{"formula": "Na3YPu2Te6", "sg": "C2/m", "xc": "r2SCAN+rVV10", "electron effective mass [m_e]": 31.00}
{"formula": "Mg2CrTa2O8", "sg": "P-1", "xc": "r2SCAN+U", "electron effective mass [m_e]": 7.60}
{"formula": "Cs4KAg3F12 (cesium potassium silver fluoride)", "sg": "I4/mmm, No. 139", "xc": "DFT-r2SCAN", "electron effective mass [m_e]": 1.70}
{"formula": "GdVO4", "sg": "P4/nbm", "xc": "DFT-r2SCAN", "electron effective mass [m_e]": 1.50}
{"formula": "Na6SnI8 (sodium tin iodide)", "sg": "Fm-3m, No. 225", "xc": "r2SCAN+rVV10", "electron effective mass [m_e]": 0.53}
{"formula": "Cs2AgTaS4", "sg": "Fddd", "xc": "r2SCAN+rVV10", "electron effective mass [m_e]": 2.10}
{"formula": "NaMn2Cr3S8 (sodium manganese chromium sulfide)", "sg": "R3m, No. 160", "xc": "DFT-r2SCAN", "electron effective mass [m_e]": 0.57}
{"formula": "Pa3PuN7 (protactinium plutonium nitride)", "sg": "Cmcm, No. 63", "xc": "DFT-r2SCAN", "electron effective mass [m_e]": 2.30}
{"formula": "GeN4H10F6", "sg": "P21/c", "xc": "r2SCAN+rVV10", "electron effective mass [m_e]": 1.10}
{"formula": "Gd3MoO7 (gadolinium molybdenum oxide)", "sg": "P2_12_12_1, No. 19", "xc": "r2SCAN+U", "electron effective mass [m_e]": 7.10}
{"formula": "Li2BeCl4 (lithium beryllium chloride)", "sg": "Pnma, No. 62", "xc": "DFT-r2SCAN", "electron effective mass [m_e]": 0.51}
{"formula": "hexagonal GST124", "xc": "r2SCAN+rVV10", "electron effective mass [m_e]": 0.15}